Computed values

We ran DFT (PBEsol) on a neutral O vacancy defect (Vac_O) (next to 6 Zn) in MgZn2O3 [#164] (24-atom cell, chemical potentials of the pure elements) and found that its formation energy E_f is 4.30 eV.

We ran DFT (PBEsol) on CuHg2GaS4 [#121] and found that its cell volume per atom is 21.6 Å^3/atom.

We ran DFT (PBEsol) on a Ga-for-Ge substitution (Ga_Ge) in TiIrGe [#187] (1 in every 12 substituted) and found that its density of states N(E) averaged over approximately E_F ± 0.4 eV is 0.628 states/eV per atom.

We ran r2SCAN meta-GGA on the (110) surface plane of ScNbCo2 [#123] (8.6 Å thick film) (remark: doubtful: it includes the strain energy of another functional's geometry) and found that its E_surf is 2.04 J m-2.

When an Y-for-Ti substitution (Y_Ti) in baddeleyite-type TiO2 (doped with 25% yttrium) is calculated with HSEsol, the theoretical gap between the highest occupied and lowest unoccupied levels is 2.357 eV, the total spin magnetic moment of the cell is 1 Bohr magnetons and the largest on-site spin moment is 0.568 Bohr magnetons.

We ran DFT (PBEsol) on the (010) surface of Lu2Pt [Pnma] (9.2 Å film) and found that its work function φ is 3.36 eV.

We ran vdW-DF-cx on the (11-20) surface of Cd2SSe [P3m1] (8.4 Å film) and found that its ionisation energy is 6.04 eV.

We ran PET-OMat-S (machine-learned potential) on a neutral Sn-on-Ni antisite (Sn_Ni) in Cu3Au-type Ni3Sn (Sn-rich environment, 32 atoms per supercell) and found that its formation energy E_f is 1.27 eV.

We ran WC on the (10-10) surface plane of MgFe2 [#194] (4.1 Å thick film) and found that its magnetization M is 1.69 μB per atom.

We ran r²SCAN+rVV10 on a neutral Ni vacancy in NiSiP2 [P-4m2] (32-atom cell, from the pure elements) and found that its formation energy E_f is 2.12 eV.

We ran MS0 on the (010) surface of Ti2HgBr4 [C2/m] (6.9 Å film) (remark: doubtful: it includes the strain energy of another functional's geometry) and found that its E_surf is 0.17 J m-2.

We ran HSE06 hybrid DFT on HgPbSSe [#10] and found that its theoretical E_gap is 1.99 eV.

When the (11-20) surface plane of Mg3TiRh4 [#166] (6.5 Å thick film) is calculated with HSE06 hybrid DFT (remark: doubtful: it includes the strain energy of another functional's geometry), the E_surf is 1.81 J m-2.

We ran r2SCAN meta-GGA on a Sn-for-In substitution (Sn_In) in Yb3InC [#221] (1 in every 8 substituted) and found that its ΔV_atom/V_atom is -0.436 %.

We ran DFT (PBEsol) on a Fe substitutional (Fe_Ni) in hcp Ni [#194] (1 in every 36 substituted) and found that its density of states N(E) averaged over approximately E_F ± 0.4 eV is 1.523 states/eV per atom, its spin polarisation near the Fermi level is -69.88 %, its total spin magnetic moment of the cell is 25.41 Bohr magnetons and its largest on-site spin moment is 2.772 Bohr magnetons.

When the (110) surface plane of TaMo2 [#123] (9.0 Å thick film) is calculated with WC (remark: doubtful), the density of states N(E) averaged over approximately E_F ± 0.2 eV is 0.755 states/eV per atom.